First-principles data

compound, space group, functional, bulk modulus K [GPa]
cubic PtTiZn2, #216, r2SCAN meta-GGA, 162
rhombohedral Cu3Ni3Ti2, #155, r2SCAN meta-GGA, 179
rhombohedral GeS3Y4, #166, r2SCAN meta-GGA, 84
hexagonal AuSiTh, #187, r2SCAN meta-GGA, 129
Tl4MgCl6, Im-3m, r2SCAN+rVV10, 17
rhombohedral CaMgS2, #166, r2SCAN+rVV10, 71
ZrRh2Cu, Fm-3m, r2SCAN meta-GGA, 191
tetragonal CaPd6Ti, #123, r2SCAN meta-GGA, 138